Calculated properties

In3PSb2 (#156) | r2SCAN meta-GGA | formation energy -0.2 eV per atom
SnSi3O8 (#5) | DFT (PBEsol) | formation energy -2.5 eV per atom
AgInS2 (#156) | DFT (PBEsol) | formation energy -0.3 eV per atom
ZrSi2 (#63) | PET-OMat-S (machine-learned potential) | formation energy -0.6 eV per atom [measured: formation enthalpy = -159.5 kJ/mol (orthorhombic)]
Ag2AlGaTe4 (#82) | r2SCAN meta-GGA | formation energy -0.4 eV per atom
In3W (#225) | DFT (PBEsol) (remark: doubtful: it includes the strain energy of another functional's geometry) | formation energy 0.9 eV per atom
Bi4AsTeSe3Br (#8) | PBE+D3 (remark: doubtful: it includes the strain energy of another functional's geometry) | formation energy -0.3 eV per atom
PdAuSn8 (#21) | DFT (PBE) | formation energy -0.2 eV per atom